Formula	Symmetry	Case	Method	Remark	Result	experiment
Ta6AgAl	Pm-3, #200	-0.75% (001) biaxial strain	LDA	-	density of electronic states g(E) within roughly 0.2 eV on either side of the Fermi level 1.369 states/eV per atom; strain energy 2.416 meV/atom; average in-plane stress (tensile positive) -3.080 GPa	-
Si5C3Ge2	R3m, #160	under biaxial strain of +1% in the (0001) plane, other dimensions fixed	GFN1-xTB (tight binding)	-	density of electronic states g(E) within roughly 0.2 eV on either side of the Fermi level 0.179 states/eV per atom	-
HgMgSeTe	R3m	+6.75% shear strain between [11-20] and [0001]	GGA-PBEsol	-	wavenumber of the lowest-lying optical phonon at the Brillouin zone centre (negative if imaginary) 28.25 cm^-1	-
TaMo5	Cmmm, #65	under biaxial strain of +2% in the (001) plane, other dimensions fixed	GGA-PBE	doubtful: the average over energy may be far from the value at the Fermi level itself, and can even change the other way	density of electronic states g(E) within roughly 0.2 eV on either side of the Fermi level 0.551 states/eV per atom	-
GeSb2Se2Te2	R-3m, #166	under biaxial strain of +3% in the (0001) plane, other dimensions fixed	r²SCAN+rVV10	-	density of electronic states g(E) within roughly 0.2 eV on either side of the Fermi level 0.095 states/eV per atom	-
ordered Ge0.25Si0.75	P-4m2, #115	-	GGA-PBEsol	-	wavenumber of the lowest-lying optical phonon at the Brillouin zone centre (negative if imaginary) 116.9 cm^-1	-
Ga5AlN6	Cm, #8	-	PET-OMat-S (machine-learned potential)	-	wavenumber of the lowest-lying optical phonon at the Brillouin zone centre (negative if imaginary) 144.7 cm^-1	-
MgCdZnO3	P3m1, #156	under biaxial strain of +2% in the (11-20) plane, other dimensions fixed	GGA-PBEsol	without LO-TO splitting	highest optical phonon frequency at Γ 500 cm^-1	-
Pb3S2Se	P2/m, #10	-	GGA-PBEsol	-	cell volume per atom 26.5 Å^3/atom	-
Mg2Cd4S5Se	P3m1	-	GGA-PBE	-	conduction-band effective mass 0.16 m0	-
LiNaO	I4/mmm, #139	-	MACE-MPA-0+D3(BJ) (machine-learned potential)	-	heat of formation -1.54 eV atom⁻¹	-
cubic perovskite BTO	-	-	PBE0	-	computed smallest valence-to-conduction band gap at the same k-point 4.021 eV	band gap = 3.41 eV (thermal gap from high-temperature equilibrium conductivity (above 600 C), conductivity minimum vs PO2)